Computed values

InGa2Sb3 (space group Cc), electrons by HSE06 + spin-orbit coupling => absolute Seebeck coefficient S(T = 900 K) at doping level N = 1e+18 cm⁻³ -279 μV/K, absolute Seebeck coefficient S(T = 900 K) at doping level N = 1e+19 cm⁻³ -233 μV/K, absolute Seebeck coefficient S(T = 900 K) at doping level N = 1e+20 cm⁻³ -170 μV/K
CdHgSSe (space group R3m, rhombohedral), electron carriers by r²SCAN + spin-orbit coupling (remark: The undoped crystal's own electrons and holes change the coefficient by 10 μV/K or more up to 10¹⁸ per cm³ at 600 K and up to 10¹⁹ at 900 K, and the second set's often at heavier doping and lower temperature too. Those values hang on the gap, and on giving electrons and holes the same relaxation time. r2SCAN usually makes a gap too narrow. HSE06 gives these bands a gap of 0.58 eV) => absolute Seebeck coefficient S(T = 900 K) at doping level N = 1e+18 cm⁻³ -104 μV/K, absolute Seebeck coefficient S(T = 900 K) at doping level N = 1e+19 cm⁻³ -113 μV/K
AsBi₃S₆ (space group P2₁/m, monoclinic), holes in the valence band by r²SCAN + spin-orbit coupling (remark: The undoped crystal's own electrons and holes change the coefficient by 10 μV/K or more up to 10¹⁸ per cm³ at 600 K and up to 10²⁰ at 900 K, and the second set's often at heavier doping and lower temperature too. Those values, of which some even have their sign reversed, hang on the gap, and on giving electrons and holes the same relaxation time. r2SCAN usually makes a gap too narrow. HSE06 gives these bands a gap of 0.95 eV) => absolute Seebeck coefficient S(T = 900 K) at doping level N = 1e+18 cm⁻³ -225 μV/K, absolute Seebeck coefficient S(T = 900 K) at doping level N = 1e+19 cm⁻³ 58 μV/K, absolute Seebeck coefficient S(T = 900 K) at doping level N = 1e+20 cm⁻³ 325 μV/K, absolute Seebeck coefficient S(T = 900 K) at doping level N = 1e+21 cm⁻³ 145 μV/K
beta-Mg2P2O7 (space group C2/m), electrons by HSE06 + spin-orbit coupling => absolute Seebeck coefficient S(T = 900 K) at doping level N = 1e+18 cm⁻³ -539 μV/K, absolute Seebeck coefficient S(T = 900 K) at doping level N = 1e+19 cm⁻³ -342 μV/K, absolute Seebeck coefficient S(T = 900 K) at doping level N = 1e+20 cm⁻³ -159 μV/K
SrCuSbOSe2 (space group P21/m), electrons by HSE06 + spin-orbit coupling => absolute Seebeck coefficient S(T = 900 K) at doping level N = 1e+18 cm⁻³ -641 μV/K, absolute Seebeck coefficient S(T = 900 K) at doping level N = 1e+19 cm⁻³ -443 μV/K, absolute Seebeck coefficient S(T = 900 K) at doping level N = 1e+20 cm⁻³ -247 μV/K, absolute Seebeck coefficient S(T = 900 K) at doping level N = 1e+21 cm⁻³ -79 μV/K
terbium triformate (Tb(HCO₂)₃) (space group R3m, rhombohedral), electron carriers by HSE06 => absolute Seebeck coefficient S(T = 900 K) at doping level N = 1e+18 cm⁻³ -726 μV/K, absolute Seebeck coefficient S(T = 900 K) at doping level N = 1e+19 cm⁻³ -527 μV/K, absolute Seebeck coefficient S(T = 900 K) at doping level N = 1e+20 cm⁻³ -331 μV/K, absolute Seebeck coefficient S(T = 900 K) at doping level N = 1e+21 cm⁻³ -152 μV/K
Li₂O₆SnTe (space group Pnn2, orthorhombic), electron carriers by HSE06 + spin-orbit coupling => absolute Seebeck coefficient S(T = 900 K) at doping level N = 1e+18 cm⁻³ -534 μV/K, absolute Seebeck coefficient S(T = 900 K) at doping level N = 1e+19 cm⁻³ -338 μV/K, absolute Seebeck coefficient S(T = 900 K) at doping level N = 1e+20 cm⁻³ -156 μV/K
BiO₄Te (space group Cc, monoclinic), electron carriers by r²SCAN + spin-orbit coupling => absolute Seebeck coefficient S(T = 900 K) at doping level N = 1e+18 cm⁻³ -724 μV/K, absolute Seebeck coefficient S(T = 900 K) at doping level N = 1e+19 cm⁻³ -526 μV/K, absolute Seebeck coefficient S(T = 900 K) at doping level N = 1e+20 cm⁻³ -330 μV/K, absolute Seebeck coefficient S(T = 900 K) at doping level N = 1e+21 cm⁻³ -144 μV/K